{"formula": "trigonal Cd3Hg2ZnTe6", "sg": "No. 156", "case": "ε_biax = +2.4% in the (0001) plane", "xc": "PBEsol", "strain-induced change in total energy [meV per atom]": 8.477, "⟨σ_∥⟩ (tension positive) [GPa]": 1.716}
{"formula": "B6As5Sb", "sg": "Cm", "case": "+1% biaxial strain in the (001) plane", "xc": "CHGNet 0.3.0 (machine-learned potential)", "strain-induced change in total energy [meV per atom]": 1.201, "⟨σ_∥⟩ (tension positive) [GPa]": 1.325}
{"formula": "triclinic Fe3As2O8", "sg": "No. 2", "case": "+2% (001) biaxial strain, out-of-plane dimension fixed", "xc": "PBEsol", "remark": "doubtful: two programs disagree under PBEsol", "strain-induced change in total energy [meV per atom]": 6.641}
{"formula": "Ba5SnS6", "sg": "C2/m", "case": "-3% biaxial strain in the (100) plane", "xc": "r2SCAN", "remark": "doubtful: two programs disagree under PBEsol", "strain-induced change in total energy [meV per atom]": 13.49}
{"formula": "monoclinic InB3P3As", "sg": "No. 8", "case": "ε_biax = -0.5% in the (001) plane", "xc": "PET-OMat-S (machine-learned potential)", "strain-induced change in total energy [meV per atom]": 0.468, "⟨σ_∥⟩ (tension positive) [GPa]": -0.975}
{"formula": "NiAs-type AlAs", "sg": "No. 194", "case": "uniaxially strained by +1% along [0001]", "xc": "GFN1-xTB (tight binding)", "remark": "doubtful: it relaxed to a cell whose proportions differ from the given one's by over 8%", "strain-induced change in total energy [meV per atom]": 0.990, "uniaxial stress (tension positive) [GPa]": 1.301}
{"formula": "tetragonal Sc5Cu4Al", "sg": "No. 123", "case": "uniaxially strained by +1.5% along [100]", "xc": "PET-OMat-S (machine-learned potential)", "strain-induced change in total energy [meV per atom]": 0.729, "uniaxial stress (tension positive) [GPa]": 0.897}
{"formula": "orthorhombic Ti2CrCoPt2Al2", "sg": "No. 47", "case": "uniaxially strained by +1.5% along [100]", "xc": "PET-OMat-S (machine-learned potential)", "strain-induced change in total energy [meV per atom]": 2.078, "uniaxial stress (tension positive) [GPa]": 3.134}
{"formula": "monoclinic PtAuAg10", "sg": "No. 8", "case": "uniaxially strained by +1.6% along [010]", "xc": "PET-MAD-S 1.6 (machine-learned potential)", "strain-induced change in total energy [meV per atom]": 1.609, "uniaxial stress (tension positive) [GPa]": 1.881}
{"formula": "wurtzite CdO", "sg": "P63mc", "case": "+1% uniaxial strain along [11-20]", "xc": "AM05", "strain-induced change in total energy [meV per atom]": 0.182, "uniaxial stress (tension positive) [GPa]": 0.362}
{"formula": "InGa3Al3As7", "sg": "R3m", "case": "-2.25% biaxial strain in the (0001) plane, other dimensions held", "xc": "PET-OMat-S+D3(BJ) (machine-learned potential)", "strain-induced change in total energy [meV per atom]": 12.95, "⟨σ_∥⟩ (tension positive) [GPa]": -4.067}
{"formula": "trigonal MoSiGe", "sg": "No. 153", "case": "ε_biax = +1.5% in the (11-20) plane", "xc": "r2SCAN", "strain-induced change in total energy [meV per atom]": 8.627, "⟨σ_∥⟩ (tension positive) [GPa]": 6.404}
{"formula": "orthorhombic NaB6C", "sg": "No. 38", "case": "+3% (001) biaxial strain, out-of-plane dimension fixed", "xc": "MACE-MPA-0 (machine-learned potential)", "strain-induced change in total energy [meV per atom]": 19.97, "⟨σ_∥⟩ (tension positive) [GPa]": 12.55}
{"formula": "delafossite YCuO2", "sg": "No. 166", "case": "ε_biax = -2.4% in the (10-10) plane", "xc": "PBEsol", "strain-induced change in total energy [meV per atom]": 15.71, "⟨σ_∥⟩ (tension positive) [GPa]": -6.793}
{"formula": "trigonal PtCu3Al6", "sg": "No. 156", "case": "ε_biax = +1.2% in the (0001) plane", "xc": "PET-OMat-S (machine-learned potential)", "strain-induced change in total energy [meV per atom]": 3.100, "⟨σ_∥⟩ (tension positive) [GPa]": 2.661}
{"formula": "β-CuCNS", "sg": "R3m", "case": "-1.6% uniaxial strain along [11-20]", "xc": "MACE-MPA-0 (machine-learned potential)", "strain-induced change in total energy [meV per atom]": 0.393, "uniaxial stress (tension positive) [GPa]": -0.463}
{"formula": "orthorhombic CdZnSnO4", "sg": "No. 51", "case": "-3% uniaxial deformation along [001], cell otherwise fixed", "xc": "PBEsol", "remark": "doubtful: two programs disagree under PBEsol", "strain-induced change in total energy [meV per atom]": 7.849}
{"formula": "monoclinic BaCa4Te3Se2", "sg": "No. 8", "case": "ε_biax = +1.2% in the (010) plane", "xc": "PET-OMat-S (machine-learned potential)", "strain-induced change in total energy [meV per atom]": 2.019, "⟨σ_∥⟩ (tension positive) [GPa]": 0.829}
{"formula": "tetragonal Ti2TaNbCo12", "sg": "No. 123", "case": "uniaxially strained by -0.8% along [100]", "xc": "SevenNet-0 (machine-learned potential)", "strain-induced change in total energy [meV per atom]": 0.195, "uniaxial stress (tension positive) [GPa]": -0.641}
{"formula": "pyrite-type PbO2", "sg": "Pa-3", "case": "-0.5% biaxial strain in the (001) plane", "xc": "WC", "strain-induced change in total energy [meV per atom]": 0.405, "⟨σ_∥⟩ (tension positive) [GPa]": -0.982}
{"formula": "hexagonal La2PdAs2", "sg": "No. 194", "case": "ε_biax = +1% in the (0001) plane", "xc": "PET-OMAD-S (machine-learned potential)", "strain-induced change in total energy [meV per atom]": 1.943, "⟨σ_∥⟩ (tension positive) [GPa]": 1.259}
{"formula": "tetragonal KLaSn2O6", "sg": "No. 123", "case": "uniaxially strained by +1.2% along [100]", "xc": "MACE-MPA-0 (machine-learned potential)", "strain-induced change in total energy [meV per atom]": 1.376, "uniaxial stress (tension positive) [GPa]": 2.624}
{"formula": "tetragonal PtRhNiAl3", "sg": "No. 99", "case": "uniaxially strained by +2.4% along [110]", "xc": "SevenNet-l3i5 (machine-learned potential)", "strain-induced change in total energy [meV per atom]": 1.966, "uniaxial stress (tension positive) [GPa]": 2.042}
{"formula": "cinnabar (HgS)", "case": "ε_biax = -1.5% in the (11-20) plane", "xc": "HSE06+D3", "strain-induced change in total energy [meV per atom]": 1.575, "⟨σ_∥⟩ (tension positive) [GPa]": -0.604}